First-principles data

Compound  Space group  Case  Theory  Remark  Result
cleavage of the Rh(CO)₃–Cl bond in gas-phase RhCl(CO)₃  -  -  r2SCAN-D4//ωB97X-D3(BJ)  not checked against measurements  bond dissociation energy at 0 K 3.65 eV
Co at the coincidence-site interface formed by joining Cu(111) to Ti(0001)  -  one impurity atom per 0.66 nm², near-coincidence match of 4:3 surface cells, in-plane rotation 30°, misfit accommodated by straining the titanium -0.6% and -0.6%  r²SCAN  this method missed its lab check; an idealized interface, with no sites tried inside the Ti; the conductor would break within itself first  change in ideal work of separation per segregant atom, Rice-Wang thermodynamic model, segregant on the Cu fracture surface (negative if embrittling) 0.30 eV; change in ideal work of separation per area, solute remaining on the Cu surface 0.07 J/m^2
rutile TiO2  P42/mnm  interstitial H, charge 0, spin 1/2, about C1 symmetry, nucleus: Ti with 6 O at 1.97 to 2.12 Å, with the most spin  r2SCAN on HSE06 geometries  hardly checked against measurements for such a metal; the orbital term is left out, and may be large; in a test radical the isotropic part was over 25% off the all-electron value  dipolar hyperfine constant T for ⁴⁷Ti (A∥ = a_iso + 2T) 8.83 MHz
bcc-Mo Σ5 (001) twist grain boundary containing B  -  interstitial solute, areal density 2.01 nm⁻²  LAK + Landauer transport  the same calculation in r2SCAN missed its lab check on pure metals' clean boundaries; may not be converged  excess specific resistance relative to the clean boundary 0.2 fΩ m²; specific resistance 1.39 fΩ m²; average probability of electron reflection 62.4 %; G/A (Landauer) 0.4494 ×10¹⁵ S/m²
second transition state in the aqueous cleavage of the Si-H bond of Si(SiH3)3-H (a cluster model of silicon) by HF2⁻  -  3 further explicit waters, etchant at 1 mol/L, associative path; at this point: Si-H breaks and H transfer  B3LYP-D4/C-PCM  -  length of the Si–H bond to the leaving group 1.927 angstrom; modulus of the imaginary frequency ω_i 335 cm⁻¹
the gas-phase reaction Zr(OMe)4 + NH3 → Zr(NH2)(OMe)3 + MeOH  -  -  transition-state theory on PBE0-D3(BJ)  not checked against measurements; the saddle lies below the separated products; the barrier from the reactants' complex may be much higher  common logarithm of the pseudo-unimolecular rate constant in s⁻¹ at 200 °C with the co-reactant at 100 Pa -1.0; common logarithm of the pseudo-unimolecular rate constant in s⁻¹ at 300 °C with the co-reactant at 100 Pa -0.2; common logarithm of the pseudo-unimolecular rate constant in s⁻¹ at 400 °C with the co-reactant at 100 Pa 0.4
non-crystalline In–Ga–Zn oxide with [In]:[Ga]:[Zn] = 1:4:1  -  O atom (bonded to 3 Ga at 1.89 to 1.93 Å), pristine, quenched model 1  HSE06 on r2SCAN geometries  such values missed their lab check; a learned potential made the glass  ¹⁷O quadrupole coupling C_Q (eQV_zz/h) 6.79 MHz
Σ3 (77-5)_1/(-1 -1 11)_2 ATGB (rotation axis [1-10]) in diamond-cubic Si  -  -  HSE06  from thin grains and few k-points, so it can be tenths of an eV off; a lower structure may exist; may depend on the cell's size  calculated bandgap 0.00 eV
a-HfO₂ (6.7 OH/nm²)  -  reaction OH* + MeSO3H → O3SMe* + H2O (MeSO3H = methanesulfonic acid), slab cell with a surface area of 1.19 nm²  optB88-vdW//r2SCAN+rVV10  not checked against measurements; one patch of a glass that a learned potential made  ΔE_rxn (separated reactants → adsorbed products) -1.98 eV; reaction energy including product desorption, relative to the separated reactants, with the surface annealed -0.82 eV
gaseous IrCl2(NH2)  -  name: amidodichloroiridium  PBE0-D3(BJ)//ωB97X-D3(BJ)  not checked against measurements  vertical ionization energy 8.54 eV; adiabatic ionization energy 8.47 eV; VEA 1.57 eV; EA (adiabatic) 2.26 eV; anion VDE 2.68 eV
isolated neutral Ca–Ba diatomic system  -  lowest-energy spin-unrestricted solution found  scalar-relativistic r2SCAN  the basis may hold a barely bound electron too tightly  N↑ − N↓ at 0.6 Å separation 2
Cu2O(100) with 5.6 bridging OH per nm² (a model of copper's native oxide), carrying the product of O-H* + MoCl5 → O-MoCl4* + HCl  -  reaction MoCl4* + H2 → MoHCl3* + HCl, slab cell with a surface area of 1.43 nm²  rev-vdW-DF2//r2SCAN+rVV10  not checked against measurements; a lower path may exist  reaction barrier from the adsorbed state 1.18 eV; energy of the transition state with respect to the separated reactants 1.15 eV
substitutional Ga at the Si site 1.4 Å below the Si-terminated (011) surface of MnP-type RhSi  -  b < a < c setting  rev-vdW-DF2  this method missed its lab check on pure metals  ΔE for host + GaH₃(g) → host with Ga in place of one Si + 3/2 H₂(g) + Si(s) -0.73 eV; segregation energy relative to the equivalent site 4.2 Å below the surface (negative if this site is favored) 0.06 eV
AlN(0001) surface with 75% of the surface Al sites terminated by OH and 25% by H₂O  -  band of the scissor of OH2 bonded to Al (the higher in wavenumber of 2 such; one mode per cell), A_cell = 1.0 nm²  r2SCAN+rVV10  the slab has an unscreened polarization field; noisy force constants  vibrational frequency in the harmonic approximation 1604 cm⁻¹; harmonic wavenumber with deuterium substituted for hydrogen 1164 cm⁻¹
Ge–F bond cleavage in Ge(OH)₃-F by H2O in aqueous solution  -  associative mechanism, in pure water, 3 extra water molecules treated explicitly  LC-ωPBE-D3(BJ)/SMD//B3LYP-D4  this method missed its lab check  Gibbs free energy of the reactant complex relative to the separated reactants at 25 °C 14.8 kJ mol⁻¹; ΔG of TS1 for Ge-O bond formation at 25 °C with respect to the separate reactants 24.5 kJ mol⁻¹; ΔG of the first intermediate (adduct) vs. separated reactants at 25 °C 3.1 kJ mol⁻¹; Gibbs energy ΔG of the 2nd intermediate (addition complex) relative to the infinitely separated reactants at 25 °C 19.1 kJ mol⁻¹; G(TS3, Ge-F breaking) − ΣG(isolated reactants) at 25 °C 41.8 kJ mol⁻¹; relative free energy of the product complex (PC) at 25 °C, with the sum of the isolated reactants set to zero 20.6 kJ mol⁻¹
the gas-phase dissociative electron attachment e⁻ + NbF4(NCO) → NbF3(NCO)⁻ + F  -  -  B2GP-PLYP-D3(BJ)//ωB97X-D3(BJ)  not checked against measurements; a ground state's spin is unsure  thermodynamic threshold energy at 0 K 3.51 eV